DFT results

ruthenium arsenide Ru<sub>3</sub>As<sub>2</sub> (space group P-3m1, No. 164) / rMS-RPBEl / volume 15.1 Å³/atom